MgO (magnesium oxide) [No. 225], struck O lattice atom, 6-fold coordinated by Mg, 184 atoms in the cell, 0 K, knock-on direction ≈3° from [100] and 3° from an outward bond vector, Mg atom 2.1 Å ahead and 0.1 Å off that line, one run with recoil energy 106 eV / r²SCAN molecular dynamics / number of vacant Mg sites left 1 / number of vacant O sites left 0.00 / number of atoms left out of place (interstitial, shifted or on another element's site) 1 / number of atoms that took a like atom's site 1 / final distance of the struck atom from its site 0.1 Å